[TiCl4(H2O)2](aq), octahedral, singlet by B3LYP-D4/C-PCM with no outer waters -> shortest Ti–Cl bond distance 2.249 Å, Ti–Cl bond length (max) 2.307 Å, bond length R(Ti–OH₂) 2.177 Å